Computed values

a bilayer of BiTeBr (Te-Bi-Br from the bottom) in AbC BcA stacking (stacking listed bottom to top, anions in uppercase) was studied in rev-vdW-DF2 (remark: not checked against measurements), where its theoretical energy band gap equals 0.98 eV.

Cadmium replacing silicon (Cd(Si)) in β-Si3N4 (P6_3/m, hexagonal) (charge -1, spin 1/2, about Cs symmetry, nucleus: N with 2 Si at 1.73 Å and 1 Cd at 2.14 Å, with the most spin) was studied in r2SCAN on HSE06 geometries, where its quadrupolar coupling constant C_Q for nitrogen-14 equals 4.33 MHz and its atomic spin population (Voronoi partitioning) equals 0.694 electrons.

Within binary-encounter-Bethe (BEB) theory on Hartree-Fock orbitals with an ωB97M-V threshold, gaseous SeHBr (name: bromohydridoselenium) (remark: this method missed its lab check) is found to have a peak total electron-impact ionisation cross-section of 8.61 Å².

Within r2SCAN molecular dynamics, one impact of a neutral 50 eV Ar atom on fluorinated (-111)-oriented surface of monoclinic-phase HfO2 with fluorine at 18.3 atoms per square nanometre (θ = 75°, impact parameters 1.62 Å to F at 0.6 Å above the top and 1.93 Å to F at 1.8 Å above the top, T = 0 K, depth z positive into the slab from the highest host atom, z < 0 above it) (remark: one trajectory, not a mean) is found to have a nearest-neighbor distance d_NN of the projectile at 0.8 fs of 3.27 Å, a nearest-neighbor distance d_NN of the projectile at 5 fs of 3.04 Å, a nearest-neighbor distance d_NN of the projectile at 9.2 fs of 2.93 Å, a nearest-neighbor distance d_NN of the projectile at 13.4 fs of 2.97 Å, a nearest-neighbor distance d_NN of the projectile at 17.6 fs of 3.03 Å and a nearest-neighbor distance d_NN of the projectile at 21.7 fs of 2.64 Å.

Within optB86b-vdW on r2SCAN geometries, Ta solute in NbSi2 (P6_222, hexagonal) (element-rich limits at μ_i = μ_i(pure element) or where a vacancy formation energy reaches zero, other compounds neglected) (remark: not checked against measurements) is found to have an equilibrium interstitial diffusion activation energy Q in the Nb-rich limit, measured from its lowest-energy site of 5.24 eV and an equilibrium interstitial diffusion activation energy Q in the Si-rich limit, measured from its lowest-energy site of 6.84 eV.

Within DD-PBE0 on HSE06 geometries, a hafnium–hafnium defect pair (Hf(La)–Hf(La)) in hexagonal La2O3 (P-3m1, trigonal) (charge +1, spin 1/2, about C1 symmetry, nucleus: La with 7 O at 2.38 to 3.04 Å, 3.48 Å from the atom with the most spin, mean of 2 alike) (remark: this charge is never the stable one; the isotropic part lacks core polarization) is found to have an isotropic HFCC for lanthanum-139 of 27.6 MHz and a ¹³⁹La dipolar hyperfine term A_dip (A∥ = A_iso + 2A_dip) of 6.06 MHz.

Within r2SCAN ΔSCF on r2SCAN+rVV10 geometries, a surface Zn atom (bonded to 3 S, and to N of the adsorbate; 0.2 Å below the adsorbate-free surface's top heavy atom) beside intact adsorbed pyridine on bare zinc-blende ZnS(110) (coverage 0.82 per nm²) (remark: its lab check passed, but had no case like this) is found to have a Zn 2p3/2 binding energy shift relative to the substrate peak of -0.29 eV, an initial-state contribution to the Zn 2p3/2 core-level shift relative to the substrate peak of -0.53 eV and a relaxation contribution to the Zn 2p3/2 chemical shift with respect to the substrate peak of 0.24 eV.

Mg on In's site next to Mo on In's site in bixbyite In2O3 (Ia-3) (charge +1, spin 1/2, on the In site with 6 O at a mean 2.18 Å and the In site with 6 O at a mean 2.19 Å, about C1 symmetry, nucleus: In with 6 O at 2.12 to 2.27 Å, 3.4 Å from the atom with the most spin) was studied in DD-PBE0 on HSE06 geometries (remark: the isotropic part lacks core polarization), where its A_iso(¹¹⁵In) equals 202 MHz and its axial component of the ¹¹⁵In hyperfine tensor, (A∥ − a_iso)/2 equals 4.90 MHz.

tetragonal (P42/nmc) ZrO2 with Ca on 6.25% of the cation sites and compensating vacancies on 3.12% of the O sites (clamped to the polar phase's (001) plane at 0% biaxial strain, in its own lowest orientation, one quasi-random Zr30Ca2O62 cell) was studied in GGA-PBEsol (remark: not checked against measurements; the tetragonal cell is distorted, and is tetragonal only on average), where its pseudocubic lattice parameter, shortest axis equals 5.079 Å, its middle pseudocubic lattice parameter equals 5.123 Å and its maximum pseudocubic lattice parameter equals 5.206 Å.

Within r²SCAN, titanium diffusing by the vacancy mechanism in MoP (P-6m2, hexagonal) (substitutional on the Mo site, paired with V_Mo) (remark: not checked against measurements; a structure wasn't relaxed in its final electronic state; a saddle isn't fully relaxed; activation energies built on it missed their lab check) is found to have a migration barrier within the (001) plane of 3.98 eV, an upper bound on the barrier to 3D long-range migration, E_m of 5.33 eV and an energy of the highest solute–vacancy exchange transition state above the lowest-energy solute–vacancy pair of 2.83 eV.

Within r²SCAN, 3C-SiC (F-43m) with Zn on 1.56% of the Si sites (7.6×10²⁰ cm⁻³) (periodic array of neutral dopants, at the undoped r2SCAN lattice, no spin-orbit coupling) (remark: not checked against measurements; the valence band edge is ill-defined) is found to have a doping-induced energy shift of the lowest VBM sublevel, majority spin of -0.221 eV, a spectral weight w of the lowest-lying sublevel of the majority-spin valence-band edge of 34 %, a shift due to doping of the second-lowest majority-spin level arising from the splitting of the valence band maximum (VBM) of 0.137 eV and a majority-spin spectral weight of the second-lowest level of the split valence band edge of 64 %.

an intermediate of the gas-phase ligand exchange Co(Me-amd)2 + BH3 → CoH(Me-amd) + BH2N(C(CH3)(NCH3))(CH3) (quartet, with both the old and the new bonds; Me-amd: N,N'-dimethylacetamidinate) was studied in PW6B95-D3(BJ)//ωB97X-D3(BJ) (remark: not checked against measurements), where its enthalpy change from the free reactants at 298 K equals -234.1 kJ mol⁻¹.

Within r2SCAN with half a core hole, an O atom (of a hydroxyl; neighbours Zn at 1.93 Å (which has 5 O), In at 2.08 Å (6 O); H at 0.996 Å; 1.0 Å from the defect) at interstitial H (charge +1; as a hydroxyl; nearest metals In at 2.6 Å, In at 2.6 Å, Zn at 2.7 Å, In at 2.8 Å and In at 3.3 Å) in amorphous InGaZnO_x (In/Ga/Zn molar ratio 10/1/1) (remark: such values missed their lab check; a learned potential made the glass) is found to have a change in oxygen K-edge X-ray absorption onset energy from that of the same atom without the defect of 2.28 eV and a change in oxygen K-edge X-ray absorption centroid energy from that of the same atom without the defect of 2.05 eV.

The band of the antisymmetric C-H stretch of CH3 bonded to C (mixed with the C-H stretch of CH2 bonded to C and N; 13 modes per cell) at the reacting site after the step O-H* + Hf(NEt2)4 → O-Hf(NEt2)3* + HNEt2 on Q³ α-cristobalite SiO2(101) surface (4.9 SiOH nm⁻²) (cell area 1.6 nm²) was studied in r2SCAN+rVV10 (remark: such values missed their lab check in r2SCAN+rVV10; the product may have lower forms), where its harmonic band position averaged over modes with intensities as weights equals 3094 cm⁻¹, its anharmonic wavenumber ν̃_anh (Morse approximation) equals 2965 cm⁻¹ and its harmonic vibrational frequency upon H-to-D isotopic substitution equals 2290 cm⁻¹.

Within r2SCAN+rVV10, Au_5 cluster supported on a MoTe2 monolayer (no reaction with the surface) (remark: this method missed its lab check; the program warned about an electronic state; the flat form isn't level) is found to have a relative energy of the upright or heaped isomer with respect to the flat-lying isomer of 0.09 eV.

the reaction Al(CH3)2Cl* + NiCl2* → Al(CH3)2Cl2* + NiCl* on the Al/Ni-terminated NiAl(110) surface was studied in optB88-vdW//rev-vdW-DF2 (remark: the same calculation in rev-vdW-DF2 missed its lab check; further bonds break past the saddle), where its activation barrier with respect to the separately adsorbed reactants equals 0.18 eV.

Within DD-RSH-CAM, the fluorine interstitial (F(i)) in zircon (ZrSiO4) (remark: this charge state isn't settled) is found to have a nearest-neighbor F-Si distance (charge state +2) of 1.61 Å.

HCOOH* → HCO* + OH* on CH2CHCH2-precovered Ru(0001) (2.9 CH2CHCH2/nm²) (surface cell area 1.02 nm²) was studied in RPBE//rev-vdW-DF2 (remark: an adsorbed state may be short-lived), where its E_TS − E(separately adsorbed products) equals 0.40 eV.

the SiH3CH3* → CH3* + SiH3* step on Si-terminated tetragonal-phase WSi2(112) at an F pre-coverage of 16.9 nm⁻² (surface cell area 1.24 nm²) was studied in harmonic transition-state theory on r2SCAN+rVV10//rev-vdW-DF2 (remark: the same calculation in rev-vdW-DF2 missed its lab check on clean surfaces' barriers; the layer has a lower arrangement that the search missed; the barrier may be too high, as the path starts above the reactants' lowest state; the surface itself rearranges; counts from the reactant's rearranged layer; the top may be too high, as its layer is in a higher form than the reactant's; may include a further rebuilding of the surface; only an estimate, as no saddle converged), where its log10(s_r) at 300 °C, with s_r the reactive sticking coefficient without blocking by the layer equals -54.9.

Vanadium replacing gallium in corundum-type Ga2O3 was studied in HSE (remark: less sure for a partly filled d or f shell; a charge may not be stable; the host's gap may be too narrow; this method missed its lab check), where its ε(-1/0) − E_v equals 4.62 eV and its E_c − ε(-1/0) equals 0.02 eV.

The reaction P(SiH3)3(g) → P(SiH3)2* + SiH3* (dissociative adsorption; P(SiH3)2 goes to the Si adatom and SiH3 to the Si rest atom) at an adatom and the nearest rest atom (bare Si and bare Si) on clean Si(111)-2×2 with adatoms (1.54 nm² cell) was studied in r2SCAN+rVV10 (remark: not checked against measurements; the surface has already gained unpaired spins), where its binding energy before reaction (negative if bound) equals -1.04 eV.

Ruthenium replacing silicon (Ru(Si)) in 4H-SiC (P6_3mc, hexagonal) (4H polytype, charge -1, spin 1/2, on the hexagonal site of Si, about Cs symmetry, nucleus: C with 4 Si at 1.88 to 1.90 Å, 4.77 Å from the atom with the most spin, mean of 2 alike) was studied in DD-PBE0 on HSE06 geometries, where its A_iso(¹³C) equals 20.6 MHz, its dipolar ¹³C hyperfine coupling constant T (A∥ = a_iso + 2T) equals 1.76 MHz and its atomic spin population (Voronoi partitioning) equals 0.019 electrons.

Within G0W0 from r2SCAN + r2SCAN+rVV10 relaxation energies, Si on Te's site in Mg3CdTe4 (P-43m) (an ordered alloy) (remark: spin-orbit coupling matters here, and is left out; the host's gap may be too narrow; not converged with the cell's size; not checked against measurements) is found to have an ε(-2/-1) − E_v of 2.62 eV.

Within r2SCAN+rVV10//rev-vdW-DF2, the reaction Ru(EtCp)2* → Ru(cyclo[C(CHCH3)CHCHCHCH])(EtCp)* + H* on Al-terminated RuAl(100) precovered with 6.2 CH3 per nm² (surface cell area 1.61 nm²) (remark: the same calculation in rev-vdW-DF2 missed its lab check on clean surfaces' barriers) is found to have an activation energy (E_a) relative to the adsorbed reactant state of 1.89 eV and an apparent activation barrier, referenced to the gas-phase reactant of 0.91 eV.